Calculated properties

- Ga6P3As2Sb (Cm, monoclinic), neutral As vacancy (VAs) (site 1 of 2), periodic cell with 36 atoms: hybrid DFT (HSE06) theoretical energy separation between the highest filled and lowest empty states 0.000 eV
- ScHfMn4 (F-43m, cubic), substitutional Fe on the Mn site (FeMn), 1 of 16 replaced: DFT (PBEsol) cell parameter a 6.862 Å, mean dopant-site bond length (CN = 6) 2.439 Å, volume change per atom 0.031 %